compound  system  functional  remark  Rh 3d5/2 XPS peak position on a Fermi-referenced binding-energy scale calibrated with one measured line [eV]  ΔEB(Rh 3d5/2) relative to the substrate line [eV]
bare Rh(111)  surface Rh atom (bonded to 9 Rh, and to W of the adsorbate; level with the adsorbate-free surface's top heavy atom) beside reacted W(CO)6 (split into C4O4W (on Rh) and 2 × CO (on Rh)), coverage 1.01 per nm²  PBEsol ΔSCF on r2SCAN+rVV10 geometries  its lab check passed, but had no case like this; other products may be lower  307.09  -0.12